Calculated properties

| formula | symmetry | case | theory | remark | result |
|---|---|---|---|---|---|
| CuAuF5 | P-1 | (010) surface, ending in half a plane of Au over F | r²SCAN | - | position of filled surface states above the valence band edge 0.25 eV; scalar surface stress ½ Tr f (positive if tensile) 0.6 N/m |
| (010)-oriented olivine-type NaYGeO4 surface | - | terminated by half a layer of Na, with O beneath | r²SCAN | - | position of filled surface states above the valence band edge 0.52 eV; scalar surface stress ½ Tr f (positive if tensile) 0.2 N/m |
| (110)-oriented La3GaO6 surface | Cmc2_1 | O-terminated, with La, O and Ga beneath | r²SCAN | - | position of filled surface states above the valence band edge 0.14 eV; unoccupied surface-state depth (E_c − E_ss) 0.62 eV; scalar surface stress ½ Tr f (positive if tensile) 0.1 N/m |
| (10-2)-oriented TbMoO4F surface | P2_1/c | O-terminated, with F and 2 O beneath | r²SCAN | 4f levels left out | position of filled surface states above the valence band edge 0.21 eV; scalar surface stress ½ Tr f (positive if tensile) 1.3 N/m |
| (011)-oriented C16H12MnN2O4 surface | P-1 | NH-terminated, with H (out of CH), C, C, 2 C (out of C2H) and H beneath | r2SCAN+rVV10 | - | position of filled surface states above the valence band edge 0.21 eV; scalar surface stress ½ Tr f (positive if tensile) 0.4 N/m |
| (001)-oriented Bi2TeO6 surface | Cmce | terminated by half a layer of O, with O beneath | r²SCAN | - | position of filled surface states above the valence band edge 0.22 eV; scalar surface stress ½ Tr f (positive if tensile) 0.5 N/m |
| (10-1)-oriented La2Ti4O11 surface | C2/c | O-terminated, with O and La beneath | r²SCAN | - | position of filled surface states above the valence band edge 0.15 eV; scalar surface stress ½ Tr f (positive if tensile) 0.2 N/m |
| (100)-oriented monoclinic silicon diphosphate surface | - | terminated by 2 O, with O and O beneath | r²SCAN | - | position of filled surface states above the valence band edge 0.79 eV; unoccupied surface-state depth (E_c − E_ss) 0.65 eV; scalar surface stress ½ Tr f (positive if tensile) 0.8 N/m |
| BaAu2(SO4)4 | C2/m | (10-1) surface, ending in 2 O over 2 O and S2O2 | r²SCAN | - | position of filled surface states above the valence band edge 0.33 eV; scalar surface stress ½ Tr f (positive if tensile) 0.4 N/m |
| (010)-oriented LaCuMgFeO6 surface | Pc | terminated by 2 O, with MgO beneath | r²SCAN | - | position of filled surface states above the valence band edge 0.17 eV; scalar surface stress ½ Tr f (positive if tensile) 1.4 N/m |
| (101)-oriented Sr2BN2Cl surface | Pnma | Sr-terminated, with N, Cl and B beneath | r²SCAN | - | position of filled surface states above the valence band edge 0.24 eV; unoccupied surface-state depth (E_c − E_ss) 1.51 eV; scalar surface stress ½ Tr f (positive if tensile) 0.1 N/m |
| (100)-oriented NaBr·2H2O surface | P2_1/c | terminated by 2 H, with Br beneath | r2SCAN+rVV10 | - | position of filled surface states above the valence band edge 0.33 eV; scalar surface stress ½ Tr f (positive if tensile) 0.3 N/m |
| (110)-oriented Ruddlesden-Popper distrontium stannate surface | I4/mmm | terminated by half a layer of O, with Sr2SnO2 beneath | r²SCAN | - | position of filled surface states above the valence band edge 0.20 eV; unoccupied surface-state depth (E_c − E_ss) 0.58 eV; scalar surface stress ½ Tr f (positive if tensile) 0.9 N/m |
| (01-12)-oriented magnesium hafnate surface | R-3 | terminated by 2 O, with MgHf beneath | r²SCAN | - | position of filled surface states above the valence band edge 0.66 eV; unoccupied surface-state depth (E_c − E_ss) 0.56 eV; scalar surface stress ½ Tr f (positive if tensile) -0.3 N/m |
| (011)-oriented C24H32CuN4O6 surface | P-1 | terminated by 2 H (out of C2H3), with O, H (out of 3 H), 2 H (out of 3 H), 2 H, C, N, C2H (out of C2H3) and 2 C beneath | r2SCAN+rVV10 | - | position of filled surface states above the valence band edge 0.13 eV; scalar surface stress ½ Tr f (positive if tensile) 0.1 N/m |
| antifluorite Rb2Se | Fm-3m | (110) surface, ending in half a plane of Rb2Se over Rb2Se | r2SCAN+rVV10 | - | position of filled surface states above the valence band edge 0.46 eV; scalar surface stress ½ Tr f (positive if tensile) 0.2 N/m |
| (100)-oriented Sr2GeF8 surface | C2/m | Sr-terminated, with 3 F beneath | r²SCAN | - | position of filled surface states above the valence band edge 0.12 eV; scalar surface stress ½ Tr f (positive if tensile) 0.4 N/m |
| (010)-oriented tellurium(VI) oxide surface | Pnna | terminated by half a layer of O, with O and Te beneath | r²SCAN | - | position of filled surface states above the valence band edge 0.96 eV; scalar surface stress ½ Tr f (positive if tensile) -0.7 N/m |
| (10-12)-oriented SrAg2S2 surface | P-3m1 | S-terminated, with Ag beneath | r²SCAN | - | position of filled surface states above the valence band edge 0.25 eV; scalar surface stress ½ Tr f (positive if tensile) 0.2 N/m |
| (010)-oriented ScMoO4 surface | Pbcn | terminated by 2 O, with Mo beneath | r2SCAN+U | - | position of filled surface states above the valence band edge 0.10 eV; scalar surface stress ½ Tr f (positive if tensile) -1.3 N/m |
| (10-11)-oriented BaZn2F6 surface | P-31m | F-terminated, with F and Zn beneath | r²SCAN | - | position of filled surface states above the valence band edge 0.31 eV; scalar surface stress ½ Tr f (positive if tensile) 0.7 N/m |
| (001)-oriented magnesium pyrovanadate surface | C2/c | Mg-terminated, with O beneath | r²SCAN | - | position of filled surface states above the valence band edge 0.10 eV; scalar surface stress ½ Tr f (positive if tensile) -2.1 N/m |
| SrBr2 | Pnma | (001) surface, ending in half a plane of Br over Sr, half a plane of Br and 2 Br | r2SCAN+rVV10 | - | position of filled surface states above the valence band edge 0.40 eV; scalar surface stress ½ Tr f (positive if tensile) 0.1 N/m |
| (100)-oriented melilite-type Sr2ZnGe2O7 surface | - | O-terminated, with Sr beneath | r²SCAN | - | position of filled surface states above the valence band edge 0.79 eV; scalar surface stress ½ Tr f (positive if tensile) 0.9 N/m |
| NaYO2 | C2/c | (24-1) surface, ending in NaYO2 over NaYO2 | r²SCAN | - | position of filled surface states above the valence band edge 0.28 eV; unoccupied surface-state depth (E_c − E_ss) 1.01 eV; scalar surface stress ½ Tr f (positive if tensile) 1.7 N/m |
| (11-1)-oriented YAg(CO3)2 surface | C2/c | YCO2-terminated, with O beneath | r²SCAN | - | position of filled surface states above the valence band edge 0.25 eV; scalar surface stress ½ Tr f (positive if tensile) 2.0 N/m |
| BaCa(BO3)F | Cm | (010) surface, ending in O over CaF | r²SCAN | - | position of filled surface states above the valence band edge 0.52 eV; scalar surface stress ½ Tr f (positive if tensile) 1.5 N/m |
| (11-20)-oriented Zn2Mo3O8 surface | P6_3mc | O-terminated, with half a layer of O and Mo beneath | r2SCAN+U | - | position of filled surface states above the valence band edge 0.77 eV; scalar surface stress ½ Tr f (positive if tensile) -0.4 N/m |
| (001)-oriented K2PdS2 surface | Immm | K-terminated, with PdS2 beneath | r²SCAN | - | position of filled surface states above the valence band edge 0.15 eV; scalar surface stress ½ Tr f (positive if tensile) 0.3 N/m |
| (101)-oriented MnNbF6 surface | P-1 | F-terminated, with 2 F beneath | r2SCAN+U | - | position of filled surface states above the valence band edge 0.26 eV; scalar surface stress ½ Tr f (positive if tensile) 0.2 N/m |
| (110)-oriented trigermanium tetranitride surface | I-43d | terminated by half a layer of Ge, with Ge and N beneath | r²SCAN | - | position of filled surface states above the valence band edge 0.41 eV; scalar surface stress ½ Tr f (positive if tensile) -0.3 N/m |
| ZrMo2O8 | Pmn21 | (120) surface, ending in O over O, O (out of MoO), half a plane of O, MoO, Mo (out of MoO), Zr and O | r²SCAN | - | position of filled surface states above the valence band edge 0.87 eV; scalar surface stress ½ Tr f (positive if tensile) 0.4 N/m |